Computed values

formula & space group & theory & remark & calculated lowest direct band-gap energy E_dir [eV] \\
\hline
tin platinum selenide (Sn2PtSe6) & P-3m1 & SCAN+rVV10 & doubtful: the gap is so narrow that the bands may be crossed or inverted & 1.192 \\